First-principles data

DD-RSH-CAM predicts that a Mo dopant on an Al site in ScAl7N8 (space group Cm) (an ordered alloy, on the 2a site with 4 N neighbours at a mean 1.91 Å) (remark: less sure for a partly filled d or f shell) has an acceptor ionization energy (0/−) of 4.50 eV and an acceptor level (0/−) below E_c of 1.51 eV.